Within HISS, a vacant indium site near the boundary between the Al₂O₃ overlayer and arsenic-terminated In₀.₅Ga₀.₅As(001) (In₀.₅Ga₀.₅As side of interface 2, 5.4 Å in, lower (001) face of In₀.₅Ga₀.₅As with As termination against Al₂O₃, 4 As first neighbours) (remark: one site in one model; a metastable level in HSE06; the same calculation in HSE06 missed its lab check) is found to have an ε(0/-1) − E_VBM, In₀.₅Ga₀.₅As of 0.24 eV.